| Compound | Space group | System | experiment | Theory | Remark | Vacuum work function [eV] |
|---|---|---|---|---|---|---|
| SrAg₂ (110) | Imma, #74 | slab thickness = 8.0 Å | - | DFT (r2SCAN) | - | 3.19 |
| LiMg₂Sn (010) | Cm, #8 | slab thickness = 8.1 Å | - | DFT (LDA) | - | 3.76 |
| TiMoN₂ | - | (101̄0) thin film, ≈7 Å thick, N → P substitution at the outermost N sites | - | PW91 | - | 4.99 |
| HfTiN2 | Pmmn | (010) surface, 4.4 Å film | - | DFT (PBE) | - | 2.06 |
| epsilon-dititanium nitride (001) | - | slab thickness = 4.6 Å | - | DFT (PBE) | - | 3.47 |
| HfVO₄ (010) | Cmmm, #65 | slab thickness = 9.9 Å | - | DFT (PBEsol) | - | 4.92 |
| SnMoSSe₃ | Cm, #8 | isolated sheet, 2 layers thick | - | DFT (LDA) | - | 5.50 |
| MoPb₂ (0001) | P6₂22, #180 | slab thickness = 7.6 Å | - | DFT (PBEsol) | - | 3.81 |
| HfZrTiN₃ (010) | Imm2, #44 | slab thickness = 6.7 Å | - | r2SCAN+rVV10 | - | 2.40 |
| NbMo (010) | Cmmm, #65 | slab thickness = 4.5 Å | - | DFT (LDA) | - | 4.78 |
| CuAl₃ (010) | R3̄m, #166 | slab thickness = 7.0 Å | - | DFT (PBE) | - | 4.09 |
| SrRu2As2 | I4/mmm | (100) surface, 6.3 Å film | - | DFT (PBEsol) | - | 4.02 |
| molybdenum mononitride (MoN) | P6₃/mmc, #194 | (112̄0) slab, slab thickness = 4.2 Å | MoN (phase not stated): work function = 5.33 eV (capacitor top electrode material) | DFT (LDA) | - | 4.34 |
| NbC | P63/mmc | (11-20) surface, 6.2 Å film | NbC (Fm-3m): work function = 3.8 eV | DFT (r2SCAN) | - | 3.84 |
| iron palladium (FePd) | R3̄m, #166 | (112̄0) slab, slab thickness = 8.2 Å | - | DFT (PBE) | - | 4.44 |
| HfRu | - | (110) thin film, ≈9 Å thick, Hf → Ti substitution at the outermost Hf sites | - | DFT (PBE) | - | 4.43 |
| LiCoAs (100) | P4/nmm, #129 | slab thickness = 9.4 Å | - | DFT (r2SCAN) | - | 4.26 |
| CeNi₂Ge₂ (100) | I4/mmm, #139 | slab thickness = 8.2 Å | - | DFT (PBEsol) | - | 4.00 |
| HfPtBi (110) | I4mm, #107 | slab thickness = 12.1 Å | - | DFT (r2SCAN) | - | 3.95 |
| Ca₃Hg₂ (100) | P4/mbm, #127 | slab thickness = 12.6 Å | - | DFT (PBEsol) | - | 3.06 |
| pyrite-type platinum diantimonide (001) | Pa3̄, #205 | slab thickness = 9.8 Å | - | DFT (PBE) | - | 4.64 |
| calcium disilicide (CaSi₂) | - | (112̄0) thin film, ≈12 Å thick, Ca → La substitution at the outermost Ca sites | - | DFT (PBE) | - | 3.70 |
| RuO2 | P42/mnm | (001) surface, 9.3 Å film | RuO2 (P42/mnm): work function = 4.9 eV | DFT (PBEsol) | - | 4.40 |
| B2 YIr (110) | - | slab thickness = 9.6 Å | - | DFT (PBEsol) | doubtful | 3.78 |
| copper (Cu) | - | (111) slab, slab thickness = 12.6 Å | work function = 4.89 eV (fcc, single crystal, (111) face) | DFT (PBE) | - | 4.84 |
| CoPd (101̄0) | R3̄m, #166 | slab thickness = 6.1 Å | - | DFT (PBE) | - | 4.82 |
| silicon carbide (SiC) | P6₃/mmc, #194 | (101̄0) slab, slab thickness = 7.5 Å | SiC (phase not stated): work function = 3.5 eV (apparent (Richardson) work function, thermionic emission) | DFT (PBEsol) | - | 6.09 |
| PtNiGe₂ | - | (010) thin film, ~11 Å thick, indexed on the ordered crystal's axes | - | DFT (PBEsol) | - | 4.60 |
| D022 titanium trialuminide (100) | I4/mmm, #139 | slab thickness = 5.7 Å | - | DFT (r2SCAN) | - | 4.44 |
| Be₂Co₄GaGe (112̄0) | R3̄m, #166 | slab thickness = 9.6 Å | - | DFT (PBE) | - | 4.64 |
| hcp Rh | P63/mmc | (0001) surface, 8.8 Å film | Rh (Fm-3m): work function = 4.65 eV | revPBE | - | 4.92 |
| AlB2-type molybdenum diboride (101̄1) | - | slab thickness = 4.1 Å | - | DFT (PBEsol) | - | 4.93 |